Simulation summary

1. LaSc4InN6 in C2/m: r²SCAN hole conductivity effective mass (directional harmonic mean) 0.583 m₀
2. Sn4GeSiO8 in P3m1: PBEsol (remark: doubtful) average electron effective mass 0.84 m₀
3. InGa2P3 in P3m1, -3.6% biaxial strain in the (11-20) plane: GFN1-xTB (tight binding) frequency of the lowest Γ-point optical mode (negative values denote imaginary frequencies) 43.78 1/cm
4. Ni5Ge3 in Cmmm: PBE E_f -0.19 eV/atom